DFT results

We ran r2SCAN+rVV10 on a surface Ge atom (bonded to Cl, Si and Ge, and to C of the adsorbate; 2.0 Å below the adsorbate-free surface's top heavy atom) beside reacted C2H4 (inserted into a surface Ge-Si bond) on dimerized (100) surface of Si0.5Ge0.5 with (2×1) periodicity and one chlorine atom adsorbed on each dimer atom (coverage 0.82 × 10¹⁴ cm⁻²) (remark: one random arrangement of the alloy; other products may be lower) and found that its d(Ge–Cl) is 2.17 Å, its d(Ge–Si) is 2.40 Å, its length of the Ge–Ge bond is 2.41 Å and its surface–adsorbate Ge–C bond length is 1.96 Å.